crystal & symmetry & case & method & remark & surface energy [J/m2] \\
\hline
Pb4SnSe5 & Immm & (100) surface, 4.3 Å film & r2SCAN & - & 0.21 \\
InRhLa$_{4}$ & No. 15 & (001)-oriented surface, 11.2 Å film & HISS & doubtful: it includes the strain energy of another functional's geometry & 0.83 \\
Al$_{2}$CuRu$_{3}$ & No. 164 & (11$\bar{2}$0)-oriented surface, 4.2 Å film & PBEsol & - & 2.28 \\
pyroxene CoSrGe$_{2}$O$_{6}$ & - & (001)-oriented surface, 10.5 Å film & PET-OMat-S (machine-learned potential) & - & 0.81 \\
ScTaGa & P4/nmm & (100) surface, 9.7 Å film & PBEsol & - & 2.07 \\
ZrSc$_{5}$N$_{6}$ & No. 12 & (010)-oriented surface, 9.5 Å film & LDA & doubtful: it includes the strain energy of another functional's geometry & 3.05 \\
IrAg2CuAl4 & P3m1 & (11-20) surface, 10.5 Å film & r2SCAN-L & doubtful: it includes the strain energy of another functional's geometry & 1.21 \\
GaNiLa$_{2}$Si$_{2}$ & No. 44 & (010)-oriented surface, 8.4 Å film & PBEsol & - & 1.41 \\
Nb$_{6}$C$_{5}$N & No. 162 & (10$\bar{1}$0)-oriented surface, 9.2 Å film & PBEsol & - & 3.70 \\
YSrSe$_{2}$F & No. 129 & (100)-oriented surface, 8.1 Å film & PBEsol & - & 0.66 \\
Zn$_{3}$Au$_{4}$Ni & No. 123 & (110)-oriented surface, 4.4 Å film & SOGGA & doubtful: it includes the strain energy of another functional's geometry & 1.17 \\
Mn2Pt6Ni & Fmmm & (001) surface, 5.8 Å film & MACE-MPA-0 (machine-learned potential) & not the ground state & 1.90 \\
ordered Hg$_{0.5}$Zn$_{0.5}$S & No. 31 & (100)-oriented surface, 9.8 Å film & PET-MAD-S 1.6 (machine-learned potential) & - & 0.34 \\
Ni$_{5}$Pt$_{6}$Si & No. 65 & (010)-oriented surface, 5.8 Å film & LDA & doubtful: it includes the strain energy of another functional's geometry & 2.83 \\
AlMnSi & No. 107 & (110)-oriented surface, 6.4 Å film & r2SCAN & doubtful & 1.69 \\
InY$_{2}$La & No. 119 & (100)-oriented surface, 7.1 Å film & vdW-DF-cx & doubtful: it includes the strain energy of another functional's geometry & 1.24 \\